First-principles data

1. titanium selenide TiSe5 [Cmcm]: r2SCAN+D3(BJ) unit-cell edge length a 3.562 angstrom, lattice parameter b 13.42 angstrom, unit-cell edge length c 12.14 angstrom
2. LaCuHf2N4 [Cmcm], Ba substituting for La, 1 in 6: r2SCAN meta-GGA substitution energy 2.71 eV